Calculations on V2Ni2Pd (P4/mbm) with r2SCAN yield an occupation n_3d per V atom of 3.9, a DOS-weighted average of E − E$_{F}$ over occupied V 3d states of -2.23 eV, an occupation n_3d per Ni atom of 8.8, a DOS-weighted average of E − E$_{F}$ over occupied Ni 3d states of -2.73 eV, an occupation n_4d per Pd atom of 9.2 and a DOS-weighted average of E − E$_{F}$ over occupied Pd 4d states of -3.51 eV.
Calculations on RbGdNiO3 (Cmcm) with r²SCAN+U yield an occupation n_3d per Ni atom of 8.2, a mean energy of the filled nickel 3d states measured from the valence band edge of -3.58 eV, an occupation n_2p per O atom of 5.1 and a mean energy of the filled oxygen 2p states measured from the valence band edge of -2.15 eV.
Calculations on C$_{12}$H$_{8}$ClFN$_{4}$O$_{7}$ (P$\bar{1}$, triclinic) with r²SCAN+rVV10 yield an occupation n_2p per N atom of 2.3, a mean energy of the filled nitrogen 2p states measured from the valence band edge of -7.88 eV, an occupation n_3p per Cl atom of 5.0, a mean energy of the filled chlorine 3p states measured from the valence band edge of -2.79 eV, an occupation n_2p per F atom of 5.2 and a mean energy of the filled fluorine 2p states measured from the valence band edge of -5.54 eV.
Calculations on LaPuNIBr$_{2}$ (C2/m, monoclinic) with r²SCAN+rVV10 yield an occupation n_4p per Br atom of 5.2 and a mean energy of the filled bromine 4p states measured from the valence band edge of -4.05 eV.
Calculations on V$_{4}$GaAl$_{3}$ (C2/m, monoclinic) with r2SCAN yield an occupation n_3p per Al atom of 2.4 and a DOS-weighted average of E − E$_{F}$ over occupied Al 3p states of -3.95 eV.
Calculations on Ba2RhPt4Sb3 (P-4m2) with r2SCAN yield an occupation n_5p per Ba atom of 6.0, a DOS-weighted average of E − E$_{F}$ over occupied Ba 5p states of -13.32 eV, an occupation n_4d per Rh atom of 8.4, a DOS-weighted average of E − E$_{F}$ over occupied Rh 4d states of -1.93 eV, an occupation n_5d per Pt atom of 9.2 and a DOS-weighted average of E − E$_{F}$ over occupied Pt 5d states of -3.37 eV.
With r²SCAN+U, we obtain for K4Mn3F12 (I41/amd) an occupation n_3p per K atom of 6.0, a mean energy of the filled potassium 3p states measured from the valence band edge of -12.34 eV, an occupation n_3d per Mn atom of 4.9, a mean energy of the filled manganese 3d states measured from the valence band edge of -3.34 eV, an occupation n_2p per F atom of 5.7 and a mean energy of the filled fluorine 2p states measured from the valence band edge of -4.25 eV.
Calculations on KHgAlF₆ (P3̄1c) with r2SCAN yield an occupation n_3p per K atom of 6.0, a mean energy of the filled potassium 3p states measured from the valence band edge of -9.58 eV, an occupation n_5d per Hg atom of 9.9, a mean energy of the filled mercury 5d states measured from the valence band edge of -3.46 eV, an occupation n_3p per Al atom of 0.5 and a mean energy of the filled aluminum 3p states measured from the valence band edge of -3.30 eV.